First-principles data

[r2SCAN+U] MnNaK2F6 in I4/mmm, #139 (remark: has imaginary modes): most imaginary phonon frequency = -49 cm^-1, largest phonon frequency in the Brillouin zone = 638 cm^-1, highest long-wavelength LO phonon frequency ωLO = 638 cm^-1
[r2SCAN+rVV10] CuHgSCl in Pmma (remark: has imaginary modes): most imaginary phonon frequency = -25 cm^-1, largest phonon frequency in the Brillouin zone = 361 cm^-1, highest long-wavelength LO phonon frequency ωLO = 361 cm^-1
[r2SCAN+U] MoKRb2F6 in Fm-3m, #225 (remark: has imaginary modes): most imaginary phonon frequency = -77 cm^-1, largest phonon frequency in the Brillouin zone = 546 cm^-1
[r2SCAN+rVV10] Sr8BaAs6 in R-3, #148 (remark: has imaginary modes): most imaginary phonon frequency = -11 cm^-1, largest phonon frequency in the Brillouin zone = 200 cm^-1, highest long-wavelength LO phonon frequency ωLO = 200 cm^-1